{"formula": "Sc₂MgTiB₄N₂", "sg": "P2/m", "xc": "DFT-r2SCAN", "mass density [g/cm3]": 3.87, "energy relative to the most stable decomposition products [meV per atom]": 77, "atomisation energy per atom [eV per atom]": 6.08, "total DOS at the Fermi energy [per eV per atom]": 0.20}
{"formula": "PtHfS4", "sg": "R-3m", "xc": "r2SCAN+rVV10", "mass density [g/cm3]": 6.54, "energy relative to the most stable decomposition products [meV per atom]": 14, "atomisation energy per atom [eV per atom]": 5.30}
{"formula": "HfTe₄", "sg": "P2₁/m", "xc": "vdW-DF3-opt2", "mass density [g/cm3]": 7.06, "energy relative to the most stable decomposition products [meV per atom]": 28}
{"formula": "Ti₂TaRe", "sg": "Fm3̄m", "xc": "DFT-PBEsol", "mass density [g/cm3]": 12.29, "total DOS at the Fermi energy [per eV per atom]": 1.53}
{"formula": "Cs₃Ag₂GaS₄", "sg": "P2₁/c", "xc": "r2SCAN+rVV10", "mass density [g/cm3]": 4.15, "energy relative to the most stable decomposition products [meV per atom]": 36, "atomisation energy per atom [eV per atom]": 3.38}
{"formula": "Y3Re5In", "sg": "P63/mmc", "xc": "DFT-r2SCAN", "mass density [g/cm3]": 12.58, "energy relative to the most stable decomposition products [meV per atom]": 96, "atomisation energy per atom [eV per atom]": 6.03, "total DOS at the Fermi energy [per eV per atom]": 0.60}
{"formula": "Rh₁₃Ag₃In₁₄", "sg": "P4/mmm", "xc": "DFT-r2SCAN", "mass density [g/cm3]": 10.79, "energy relative to the most stable decomposition products [meV per atom]": 17, "atomisation energy per atom [eV per atom]": 4.20, "total DOS at the Fermi energy [per eV per atom]": 0.34}
{"formula": "HfSnO₄", "sg": "Pmmm", "xc": "DFT-r2SCAN", "mass density [g/cm3]": 8.10, "energy relative to the most stable decomposition products [meV per atom]": 25, "atomisation energy per atom [eV per atom]": 6.31}
{"formula": "RuAs", "sg": "P63/mmc", "xc": "DFT-r2SCAN", "mass density [g/cm3]": 9.22, "energy relative to the most stable decomposition products [meV per atom]": 178, "atomisation energy per atom [eV per atom]": 4.74, "total DOS at the Fermi energy [per eV per atom]": 0.63}
{"formula": "Ru₃Rh₃H₄", "sg": "R3̄m", "xc": "DFT-r2SCAN", "mass density [g/cm3]": 11.20, "energy relative to the most stable decomposition products [meV per atom]": 120, "atomisation energy per atom [eV per atom]": 4.36, "total DOS at the Fermi energy [per eV per atom]": 0.71}
{"formula": "NbFeSb", "sg": "F-43m", "xc": "DFT-r2SCAN", "mass density [g/cm3]": 8.64, "energy relative to the most stable decomposition products [meV per atom]": -19, "atomisation energy per atom [eV per atom]": 4.80}
{"formula": "Mg₄Hf₁₁N₁₆", "sg": "I4/mmm", "xc": "DFT-r2SCAN", "mass density [g/cm3]": 10.57, "energy relative to the most stable decomposition products [meV per atom]": 24, "atomisation energy per atom [eV per atom]": 6.72, "total DOS at the Fermi energy [per eV per atom]": 0.14}